DFT results

At the r2SCAN+rVV10 level, the band of the symmetric N-H stretch of weakly hydrogen-bonded NH2 bonded to Ga (one mode per cell) at the reacting site after the step N-H* + HfCl4 → N-HfCl3* + HCl on saturated GaN(101̄0) with one Ga–NH₂ bond per topmost Ga and one N–H bond per topmost N (lateral cell size 1.0 nm²) (remark: the product may have lower forms; rough for a hydrogen-bonded group) shows an anharmonic wavenumber (Morse estimate) of 3286 cm-1.
According to r2SCAN+rVV10, the band of the O-H stretch of hydrogen-bonded OH bonded to Hf and Si (one mode per cell) at the reacting site before the step O-H* + O-HfI3* → (O)2HfI2* + HI (earlier: HfI4 binds at O-H and loses I as HI) on a-SiO₂ surface at a coverage of 4.1 OH/nm² (lateral cell size 1.5 nm²) (remark: such values missed their lab check in r2SCAN+rVV10; one small patch, and a learned potential made the glass; rough for a hydrogen-bonded group) has an anharmonic wavenumber (Morse estimate) of 3196 cm-1.
At the r2SCAN+rVV10 level, the band of the O-H stretch of hydrogen-bonded OH bonded to two Hf (one mode per cell) at the reacting site before the step O-H* + GaEt3 → O-GaEt2* + C2H6 on hydroxylated monoclinic HfO₂(1̄11) with terminal and bridging OH densities of 2.3 and 2.3 nm⁻² respectively (lateral cell size 1.3 nm²) (remark: such values missed their lab check in r2SCAN+rVV10; rough for a hydrogen-bonded group) shows an anharmonic wavenumber (Morse estimate) of 2813 cm-1.
At the r2SCAN+rVV10 level, the band of the O-H stretch of weakly hydrogen-bonded OH bonded to two La (one mode per cell) at the reacting site before the step O-H* + MoO2Cl2 → O-MoO2Cl* + HCl on hydroxylated hexagonal La2O3(0001), with 10.0 OH per nm² (1.2 nm² cell) (remark: such values missed their lab check in r2SCAN+rVV10; one of several forms of this termination; rough for a hydrogen-bonded group) shows an anharmonic wavenumber (Morse estimate) of 3608 cm-1.